Al2MoZr3N2 in #156, (11-20) slab, 6.4 Å thick film by HSE (remark: doubtful: it includes the strain energy of another functional's geometry) → surface formation energy 1.8 J/m2